Compound  Symmetry  Case  Functional  Result
tetragonal HgZn₂BeSe₄  I-4, no. 82  carriers: electrons  PBEsol, with HSE06's band energies  electron mobility from full matrix elements, along the best axis 640 cm²/(V s); electron mobility in the basal plane, where the crystal is tetragonal, trigonal or hexagonal 640 cm²/(V s); electron mobility along c, where the crystal is tetragonal, trigonal or hexagonal 560 cm²/(V s); weighted electron mobility, the mobility times the density-of-states mass to the power 3/2 33 cm²/(V s); momentum relaxation time of electrons 53 fs; size of the Seebeck coefficient with 10¹⁸ electrons per cm³, by that model 230 μV/K
cubic ordered Cd₀.₂₅Zn₀.₇₅Te  P-43m, no. 215  carriers: electrons  PBEsol, with HSE06's band energies  electron mobility from full matrix elements, along the best axis 1200 cm²/(V s); weighted electron mobility, the mobility times the density-of-states mass to the power 3/2 48 cm²/(V s); momentum relaxation time of electrons 86 fs; size of the Seebeck coefficient with 10¹⁸ electrons per cm³, by that model 200 μV/K; acoustic phonons' share of the electrons' resistance, to the nearest 5% 5 %; electrons' density-of-states mass on HSE06's bands 0.11 mₑ
trigonal CaBiSbO₆  P312, no. 149  carriers: electrons  PBEsol, with HSE06's band energies  electron mobility from full matrix elements, along the best axis 96 cm²/(V s); electron mobility in the basal plane, where the crystal is tetragonal, trigonal or hexagonal 96 cm²/(V s); electron mobility along c, where the crystal is tetragonal, trigonal or hexagonal 58 cm²/(V s); weighted electron mobility, the mobility times the density-of-states mass to the power 3/2 25 cm²/(V s); momentum relaxation time of electrons 22 fs; size of the Seebeck coefficient with 10¹⁸ electrons per cm³, by that model 340 μV/K
GeS2  I-42d  carriers: electrons  PBEsol, with HSE06's band energies  electron mobility from full matrix elements, along the best axis 19 cm²/(V s); electron mobility in the basal plane, where the crystal is tetragonal, trigonal or hexagonal 12 cm²/(V s); electron mobility along c, where the crystal is tetragonal, trigonal or hexagonal 19 cm²/(V s); weighted electron mobility, the mobility times the density-of-states mass to the power 3/2 46 cm²/(V s); momentum relaxation time of electrons 9 fs; size of the Seebeck coefficient with 10¹⁸ electrons per cm³, by that model 540 μV/K
tetragonal Cd₃BeTe₄  I-42m, no. 121  carriers: electrons  PBEsol, with HSE06's band energies  electron mobility from full matrix elements, along the best axis 970 cm²/(V s); electron mobility in the basal plane, where the crystal is tetragonal, trigonal or hexagonal 970 cm²/(V s); electron mobility along c, where the crystal is tetragonal, trigonal or hexagonal 890 cm²/(V s); weighted electron mobility, the mobility times the density-of-states mass to the power 3/2 42 cm²/(V s); momentum relaxation time of electrons 72 fs; size of the Seebeck coefficient with 10¹⁸ electrons per cm³, by that model 220 μV/K